According to transition-state theory with Eckart tunneling on ωB97M-V//ωB97X-D3(BJ), the homogeneous gas-phase reaction of the V(N(CH$_3$)$_2$)4 precursor with SiH$_4$ (silylated product V(N(CH$_3$)$_2$)3(SiH$_3$), byproduct HN(CH$_3$)$_2$) (remark: not checked against measurements) has a log10 of the ratio of reaction rate to collision rate at 100 °C in the high-pressure limit of -21.9, a log10 of the ratio of reaction rate to collision rate at 200 °C in the high-pressure limit of -17.9, a log10 of the ratio of reaction rate to collision rate at 300 °C in the high-pressure limit of -15.2 and a log10 of the ratio of reaction rate to collision rate at 400 °C in the high-pressure limit of -13.3.
According to transition-state theory with Eckart tunneling on ωB97M-V//ωB97X-D3(BJ), the homogeneous gas-phase protolytic reaction between Ta(OH)$_2$Cl$_3$ and H$_2$O producing Ta(OH)$_3$Cl$_2$ and HCl (remark: this method missed its lab check on rates) has a log10 of the ratio of reaction rate to collision rate at 100 °C in the high-pressure limit of -4.9, a log10 of the ratio of reaction rate to collision rate at 200 °C in the high-pressure limit of -4.8, a log10 of the ratio of reaction rate to collision rate at 300 °C in the high-pressure limit of -4.7 and a log10 of the ratio of reaction rate to collision rate at 400 °C in the high-pressure limit of -4.6.
According to transition-state theory with Eckart tunneling on ωB97M-V//ωB97X-D3(BJ), the gas-phase ligand exchange CrO2Cl2 + AlH(CH3)2 → CrH(O)2Cl + Al(CH3)2Cl (remark: not checked against measurements; one step's saddle wasn't found in DFT; overstated, as the saddle lies below the reactants) has a log10 of the ratio of reaction rate to collision rate at 100 °C in the high-pressure limit of -3.4, a log10 of the ratio of reaction rate to collision rate at 200 °C in the high-pressure limit of -3.9, a log10 of the ratio of reaction rate to collision rate at 300 °C in the high-pressure limit of -4.2 and a log10 of the ratio of reaction rate to collision rate at 400 °C in the high-pressure limit of -4.3.
According to transition-state theory with Eckart tunneling on ωB97M-V//ωB97X-D3(BJ), the homogeneous gas-phase protolytic reaction between SnClI$_3$ and HI producing SnI$_4$ and HCl (remark: this method missed its lab check on rates) has a log10 of the ratio of reaction rate to collision rate at 100 °C in the high-pressure limit of -16.5, a log10 of the ratio of reaction rate to collision rate at 200 °C in the high-pressure limit of -13.9, a log10 of the ratio of reaction rate to collision rate at 300 °C in the high-pressure limit of -12.1 and a log10 of the ratio of reaction rate to collision rate at 400 °C in the high-pressure limit of -10.9.
According to transition-state theory with Eckart tunneling on ωB97M-V//ωB97X-D3(BJ), the homogeneous gas-phase protolytic reaction between SiBr$_2$(OH)$_2$ and H$_2$O producing SiBr(OH)$_3$ and HBr (remark: this method missed its lab check on rates; part of the path wasn't followed, so the barrier may be higher) has a log10 of the ratio of reaction rate to collision rate at 100 °C in the high-pressure limit of -12.2, a log10 of the ratio of reaction rate to collision rate at 200 °C in the high-pressure limit of -10.8, a log10 of the ratio of reaction rate to collision rate at 300 °C in the high-pressure limit of -9.8 and a log10 of the ratio of reaction rate to collision rate at 400 °C in the high-pressure limit of -9.1.
According to transition-state theory with Eckart tunneling on ωB97M-V//ωB97X-D3(BJ), the gas-phase ligand exchange Ir(acac)3 + BH3 → IrH(acac)2 + BH2OC(CH3)(CHC(CH3)(O)) (acac: acetylacetonate) (remark: not checked against measurements) has a log10 of the ratio of reaction rate to collision rate at 100 °C in the high-pressure limit of -7.4, a log10 of the ratio of reaction rate to collision rate at 200 °C in the high-pressure limit of -6.7, a log10 of the ratio of reaction rate to collision rate at 300 °C in the high-pressure limit of -6.3 and a log10 of the ratio of reaction rate to collision rate at 400 °C in the high-pressure limit of -6.0.
According to transition-state theory with Eckart tunneling on ωB97M-V//ωB97X-D3(BJ), the abstraction Ga(C$_2$H$_5$)$_3$(g) + O(g) → Ga(CH$_3$CH)(C$_2$H$_5$)$_2$(g) + OH(g) (remark: in ωB97M-V at 300 °C it's limited by collisions, so only an upper bound; overstated, as the saddle lies below the reactants; the pair may be trapped as a complex) has a log10 of the ratio of reaction rate to collision rate at 100 °C in the high-pressure limit of 0.0, a log10 of the ratio of reaction rate to collision rate at 200 °C in the high-pressure limit of 0.0, a log10 of the ratio of reaction rate to collision rate at 300 °C in the high-pressure limit of 0.0 and a log10 of the ratio of reaction rate to collision rate at 400 °C in the high-pressure limit of 0.0.
According to transition-state theory with Eckart tunneling on ωB97M-V//ωB97X-D3(BJ), the gas-phase oxidative addition MoHCp(CO)2 + CH4 → MoH2(CH3)Cp(CO)2 (remark: this method missed its lab check on rates; may be far slower at low pressure) has a log10 of the ratio of reaction rate to collision rate at 100 °C in the high-pressure limit of -5.9, a log10 of the ratio of reaction rate to collision rate at 200 °C in the high-pressure limit of -5.6, a log10 of the ratio of reaction rate to collision rate at 300 °C in the high-pressure limit of -5.3 and a log10 of the ratio of reaction rate to collision rate at 400 °C in the high-pressure limit of -5.1.
According to transition-state theory with Eckart tunneling on ωB97M-V//ωB97X-D3(BJ), gas-phase protolytic ligand exchange between ZrCl₄ and (CH₃)₂NNH₂ forming Zr(CH₃N(CH₃)NH)Cl₃ and HCl (remark: this method missed its lab check on rates) has a log10 of the ratio of reaction rate to collision rate at 100 °C in the high-pressure limit of -6.7, a log10 of the ratio of reaction rate to collision rate at 200 °C in the high-pressure limit of -6.5, a log10 of the ratio of reaction rate to collision rate at 300 °C in the high-pressure limit of -6.3 and a log10 of the ratio of reaction rate to collision rate at 400 °C in the high-pressure limit of -6.1.
According to transition-state theory with Eckart tunneling on ωB97M-V//ωB97X-D3(BJ), the gas-phase protolysis Mo(CH2CHCH2)4 + HI → Mo(CH2CHCH2)3I + CH3CHCH2 (remark: this method missed its lab check on rates) has a log10 of the ratio of reaction rate to collision rate at 100 °C in the high-pressure limit of -12.4, a log10 of the ratio of reaction rate to collision rate at 200 °C in the high-pressure limit of -10.6, a log10 of the ratio of reaction rate to collision rate at 300 °C in the high-pressure limit of -9.3 and a log10 of the ratio of reaction rate to collision rate at 400 °C in the high-pressure limit of -8.5.
At the transition-state theory with Eckart tunneling on ωB97M-V//ωB97X-D3(BJ) level, the gas-phase abstraction Rh(cod)Cp + F → Rh(cyclo[CH2CH2CHCHCH2CHCHCH])Cp + HF (cod: 1,5-cyclooctadiene) (remark: not checked against measurements; in ωB97M-V at 300 °C it's limited by collisions, so only an upper bound; overstated, as the saddle lies below the reactants) shows a log10 of the ratio of reaction rate to collision rate at 100 °C in the high-pressure limit of 0.0, a log10 of the ratio of reaction rate to collision rate at 200 °C in the high-pressure limit of 0.0, a log10 of the ratio of reaction rate to collision rate at 300 °C in the high-pressure limit of 0.0 and a log10 of the ratio of reaction rate to collision rate at 400 °C in the high-pressure limit of 0.0.
According to transition-state theory with Eckart tunneling on ωB97M-V//ωB97X-D3(BJ), the homogeneous gas-phase protolytic reaction between Ta(CH$_3$O)$_2$Br$_3$ and CH$_3$OH producing Ta(CH$_3$O)$_3$Br$_2$ and HBr (remark: this method missed its lab check on rates) has a log10 of the ratio of reaction rate to collision rate at 100 °C in the high-pressure limit of -4.8, a log10 of the ratio of reaction rate to collision rate at 200 °C in the high-pressure limit of -5.0, a log10 of the ratio of reaction rate to collision rate at 300 °C in the high-pressure limit of -5.0 and a log10 of the ratio of reaction rate to collision rate at 400 °C in the high-pressure limit of -5.1.